{"formula": "3C-silicon carbide", "case": "copper on the silicon site, 3C polytype, charge 0, spin 3/2, about Td symmetry, nucleus: Cu with 4 C at 2.01 Å, part of the defect and with the most spin", "xc": "HSE06", "remark": "transition-metal guests' couplings missed their lab check; the orbital term is left out, and may be large", "axial ⁶³Cu hyperfine coupling b (A∥ = a + 2b) [MHz]": 0.00}